Calculated properties

r²SCAN+rVV10 predicts that CmHCl2 in R3m has a constant-volume specific heat (Cv, 298 K) of 0.236 J/g·K.
r²SCAN+rVV10 predicts that cotunnite-type SnCl2 in Pnma has a constant-volume specific heat (Cv, 298 K) of 0.381 J/g·K.
DFT-r2SCAN gives Al4CO4 in Cmc2_1 a constant-volume specific heat (Cv, 298 K) of 0.768 J/g·K.
DFT-r2SCAN gives K2Ti4O9 in C2/m a constant-volume specific heat (Cv, 298 K) of 0.688 J/g·K.